| Formula | Case | Theory | ∠(C–Pt–H)_max [deg] |
|---|---|---|---|
| gaseous PtHMe3⁻ | doublet, anion of: hydridotrimethylplatinum | ωB97X-D3(BJ) | 140 |